Computed values

- orthorhombic Bi₄CaO₁₅Ti₄: DFT-r2SCAN electron occupation of the 2p subshell per oxygen atom 5.0, VBM-referenced center of mass of the occupied O 2p partial DOS -2.43 eV
- Al₂Pd₄Sr₃ [C2/m, monoclinic]: DFT-r2SCAN average atomic basin volume of strontium from Bader analysis 20.6 Å3, average atomic basin volume of palladium from Bader analysis 30.1 Å3, average atomic basin volume of aluminum from Bader analysis 15.0 Å3
- Cu4Au [Immm]: DFT-r2SCAN absorption cross section per unit volume of a small sphere in water from 400 to 700 nm 27 μm²/μm³, absorption cross section per unit volume of a small sphere in water from 700 to 1350 nm 1.8 μm²/μm³
- CdF₆GaNa [P-31c, trigonal]: DFT-r2SCAN average atomic basin volume of sodium from Bader analysis 7.7 Å3, average atomic basin volume of cadmium from Bader analysis 14.7 Å3, average atomic basin volume of gallium from Bader analysis 6.5 Å3, average atomic basin volume of fluorine from Bader analysis 14.5 Å3
- Ca8In2Sn [C2/m]: DFT-r2SCAN Drude plasma frequency 1.88 eV, root-mean-square Fermi velocity 3.40 ×10⁵ m/s, figure of merit ρ0λ 50.7 ×10⁻¹⁶ Ω m², lowest plasma frequency ωp 1.65 eV, ωp,max 2.13 eV, product of resistivity and electron mean free path along the most favourable axis 39.4 ×10⁻¹⁶ Ω m²
- La4AuAl12 [Im-3m]: DFT-r2SCAN D(EF) with spin-orbit interaction 0.39 per eV per atom
- Au₂CaMg₂Zn₂ [R-3m, rhombohedral]: DFT-r2SCAN Vzz at the Ca nucleus -0.71 ×10²¹ V/m², quadrupole asymmetry parameter for calcium 0.00, magnitude of the Ca quadrupole coupling constant 0.704 MHz, highest Ca NQR frequency 0.151 MHz, Vzz at the Mg nucleus 0.07 ×10²¹ V/m², quadrupole asymmetry parameter for magnesium 0.00
- BaCeF₈Tl₂ [Pmmm, orthorhombic]: DFT-r2SCAN electron m* (∥ a) 8.2 m_0
- NbSi₄V [P2, monoclinic]: DFT-r2SCAN ρλ along the worst axis 23.1 ×10⁻¹⁶ Ω m²
- Cu₄Ge₃SiY₂ [P-4m2, tetragonal]: DFT-r2SCAN imaginary dielectric function ε2 (interband only) at 0.5 eV 60, imaginary dielectric function ε2 (interband only) at 0.75 eV 35, imaginary dielectric function ε2 (interband only) at 1 eV 24, imaginary dielectric function ε2 (interband only) at 1.25 eV 18, imaginary dielectric function ε2 (interband only) at 1.5 eV 19, imaginary dielectric function ε2 (interband only) at 2 eV 18
- Ba6CmO8 [Fm-3m]: DFT-r2SCAN depth of the other spin channel's band edge below the valence band maximum 0.73 eV, opposite-spin conduction band edge above the CBM 2.07 eV
- Al₃Ba₂InZn₄ [P-4m2, tetragonal]: DFT-r2SCAN Vzz at the Ba nucleus 3.50 ×10²¹ V/m², quadrupole asymmetry parameter for barium 0.10, magnitude of the Ba quadrupole coupling constant 20.0 MHz, highest Ba NQR frequency 10.0 MHz, Vzz at the In nucleus -7.39 ×10²¹ V/m², quadrupole asymmetry parameter for indium 0.00
- NO₂SiY [Cmcm, orthorhombic]: r2SCAN shifted to the HSE06 gap photon energy at which the direct absorption coefficient reaches 1 μm⁻¹ 6.20 eV, theoretical E_onset − Eg 0.62 eV, photon energy at which the direct absorption coefficient reaches 10 μm⁻¹ 6.62 eV, linear absorption coefficient (direct transitions, 589 nm) 0.00 per μm, ideal solar conversion efficiency of a 0.5 micron thick PV cell without phonon-assisted absorption 0.0 %
- P₄V₇ [C2/m, monoclinic]: DFT-r2SCAN single-crystal elastic constant C46 15.0 GPa
- As₃Ca₂MgNi₄ [P-4m2, tetragonal]: DFT-r2SCAN single-crystal elastic constant C11 168 GPa, single-crystal elastic constant C12 46.9 GPa, single-crystal elastic constant C13 86.1 GPa, single-crystal elastic constant C33 147 GPa, single-crystal elastic constant C44 45.3 GPa, single-crystal elastic constant C66 42.5 GPa
- In₇Pt₃ [Im-3m, cubic]: DFT-r2SCAN (remark: metallic, and in good metals electrons carry most of the heat) electronic part of the thermal conductivity at 300 K derived from the electrical resistivity via the W–F law 52 W m-1 K-1, Pugh's ratio B/G 2.14, longitudinal wave velocity 3.95 km s⁻¹, transverse elastic wave velocity vt 2.12 km s⁻¹, Debye sound velocity vD 2.37 km s⁻¹, θ_Debye 254 K, glass limit of κ_lat 0.59 W m-1 K-1
- B₂CaS₄ [Cc, monoclinic]: DFT-r2SCAN energy above the ground-state hull 50 meV atom⁻¹, crystal binding energy relative to isolated atoms 4.76 eV per atom, density 2.37 g/cm3
- F₇Mg₂NaSr [Imma, orthorhombic]: DFT-r2SCAN average atomic basin volume of sodium from Bader analysis 8.6 Å3, average atomic basin volume of strontium from Bader analysis 16.1 Å3, average atomic basin volume of magnesium from Bader analysis 4.5 Å3, average atomic basin volume of fluorine from Bader analysis 15.3 Å3
- GaPd₂SnSr [P4/nmm, tetragonal]: DFT-r2SCAN electron occupation of the 5s subshell per tin atom 1.5, occupied Sn 5s band center relative to the Fermi level -7.60 eV, electron occupation of the 5p subshell per tin atom 3.0, occupied Sn 5p band center relative to the Fermi level -2.69 eV
- GaPY₂ [Cmcm, orthorhombic]: DFT-r2SCAN unscreened intraband plasma energy 2.92 eV, minimum unscreened plasma energy over polarizations 1.11 eV, energy of the lowest-lying plasmon 15.20 eV, αs (opaque sample) 58 %, T_lum (film thickness 10 nm) 33 %, spectral extent of optical hyperbolicity 0.62 eV
- PbMnIrO6 [P-31c]: r2SCAN+U electron band mass 18.00 m_0
- AcO₉Rb₃U₂ [P-3m1, trigonal]: DFT-r2SCAN ΔHf -3.05 eV per atom
- MgV4O4(PO4)4 [P-1]: r2SCAN+U minimum P–O interatomic distance 1.52 angstrom, minimum V–O interatomic distance 1.73 angstrom, minimum Mg–O interatomic distance 2.02 angstrom
- C₈H₈CaO₈ [P-1, triclinic]: r2SCAN+rVV10 shifted to the HSE06 gap refractive index extrapolated to infinite wavelength 1.76, ion-clamped dielectric constant 3.11, 589 nm refractive index 1.83, birefringence in the long-wavelength limit 0.408, refractive-index anisotropy at 589 nm 0.480, νd 13